Computed values

According to PBE+D3(BJ), a two-dimensional crystal of Ge2CO2 (I-4m2) (2 monolayers) has a valence band maximum below the vacuum level of 7.52 eV.
At the LDA+U level, the Th2S3-type Ti2O3 (100) surface (3.9 Å thick film) shows a valence band maximum below the vacuum level of 4.57 eV.
According to r2SCAN meta-GGA, the (100) surface of ZrHf3O8 (Cmmm) (10.3 Å film) has a valence band maximum below the vacuum level of 7.21 eV.
At the DFT (PBEsol) level, the 2H-InAs (10-10) surface (14.9 Å thick film) shows a valence band maximum below the vacuum level of 4.87 eV. Experiment gives InAs (F-43m) an ionisation energy of 5.31 eV (photothreshold).